compound, symmetry, system, theory, remark, result
CsRbIrCl4Br2, I-4m2, +2.4% biaxial strain in the (001) plane, MACE-MPA-0 (machine-learned potential), -, V/N 34.1 A^3/atom
Ti₂Ni₂Zn₃, C2/m, -, MACE-MPA-0 (machine-learned potential), -, B0 113 GPa
SrRuFeP₂, I4̄m2, -, GGA-PBEsol, -, density of states within about 0.2 eV of the Fermi energy 0.427 states/eV per atom
Sc₂FeZn₄Ge₂, I4/mmm, ferromagnetic (101) planes stacked antiferromagnetically, GGA-PBEsol, -, density of states within about 0.4 eV of the Fermi energy 0.504 states/eV per atom; maximum atom-resolved spin moment 2.042 μ_B; E − EFM (reference started ferromagnetic) 52.94 meV per Fe atom
TaNbW2, Pmmm, "+3% biaxial strain in the (001) plane, other dimensions held", GGA-PBEsol, -, density of states within about 0.2 eV of the Fermi energy 0.767 states/eV per atom; average Fermi velocity 6.182 10⁵ m/s; energy relative to the unstrained structure 46.97 meV/atom; half-trace of the in-plane stress tensor (compression negative) 14.55 GPa
Zr₅Al₂Si₃, R3̄m, -, MS1, doubtful: it includes the strain energy of another functional's geometry, heat of formation -0.40 eV/atom
CoPt₁₂Pd₃, P4/mmm, -, EAM (force field), -, C44 85.41 GPa; Voigt-Reuss-Hill Poisson ratio ν_VRH 0.390; polycrystalline longitudinal sound velocity 4.408 km/s; transverse wave speed cT in a polycrystalline solid 1.873 km/s; Debye temperature (elastic) 257.5 K
wurtzite cadmium selenide, P6₃mc, "[0001], [112̄0] shear strain component = +6.75%", HSE, -, average nearest-neighbor distance ⟨dNN⟩ 2.654 Å; minimum distance from Se to its nearest neighbors 2.654 Å; distance from selenium to the furthest atom in its first coordination sphere 2.669 Å
silver hexafluoroantimonate (AgSbF₆), Fm3̄m, -, SevenNet-l3i5 (machine-learned potential), without LO-TO splitting, highest phonon wavenumber at q = 0 (without LO–TO splitting) 575 cm⁻¹
Rb₄NaAgLi₂Te₄, I4̄2m, -, TPSSh, -, theoretical minimum direct band gap 2.550 eV
Cd₃STe₂, P3m1, -, Stillinger-Weber (force field), -, VRH shear modulus G 24.14 GPa; Hill Young's modulus EH 61.94 GPa; C11 80.25 GPa; C12 32.39 GPa; C13 29.01 GPa; C33 86.98 GPa
BaCdBiCl, P4/nmm, -, SevenNet-l3i5 (machine-learned potential), -, frequency of the lowest Γ-point optical mode (negative values denote imaginary frequencies) 23.86 cm⁻¹
GaTlF₆, R3̄, -, HSE, -, theoretical minimum direct band gap 5.000 eV
Mn₃Sn, P6₃/mmc, "[0001], [11̄00] shear strain component = +1.2%", PBEsol+DMFT, -, largest long-lived d-shell local moment in the paramagnetic state 2.038 μ_B; maximum instantaneous local moment of a d shell 2.694 μ_B
CaHfN2O8, P-3, on the lattice of SrHfN2O8, HSE, doubtful, hole eff. mass (directional harmonic avg.) 1.700 m_e
AlBN2, P3m1, -, PET-OMat-S (machine-learned potential), -, V/N 8.4 A^3/atom